extra O atom at an interstitial site near the amorphous SiO₂/amorphous InGaZnO₄ interface, 5.7 Å into the amorphous InGaZnO4 from interface 1, bonded to 1 In + 1 O + 1 Zn at charge +2, bonded to 2 Ga + 1 In + 1 Zn at charge -2, Fermi level at the VBM of amorphous InGaZnO4, against O2 molecules by HISS (remark: one site in one model; not converged with the cell's size; an unsure charge correction; its depth differs with its charge; not checked against measurements) -> formation energy (charge +2) -2.32 eV
Hf(N(CH3)2)3Cp adsorbed on Si-terminated HfSi(210) (axes b < c < a) by optB88-vdW//rev-vdW-DF2 (remark: the same calculation in rev-vdW-DF2 missed its lab check) -> formation energy (against Hf(N(CH3)2)3Cp(g)) -1.76 eV, formation energy (against Hf(s), CH4(g), NH3(g) and H2(g)) 7.00 eV
near-interface H interstitial in Al₂O₃/Ge(001), 0.3 Å into the Ge from interface 2, the lower (001) face of Ge against Al2O3, bonded to 1 O at charge +1, bonded to 1 O at charge -1, Fermi level at the VBM of Ge, against H2 molecules by HISS (remark: one site in one model; its rebonding leaves an atom further out short of a bond; not checked against measurements) -> formation energy (charge 0) 1.72 eV
gallium vacancy near the interface of HfO₂ with the (110) surface of GaAs, 1.1 Å into the GaAs from interface 2, the lower (110) face of GaAs against HfO2, at a site bonded to 3 As + 1 O, Fermi level at the VBM of GaAs, against α-Ga by HISS (remark: one site in one model; includes a wider rearrangement of the stack; not converged with the cell's size; a hybrid's energy for a metal is a doubtful reference; not checked against measurements) -> formation energy (charge -2) 4.87 eV, formation energy (charge -3) 5.36 eV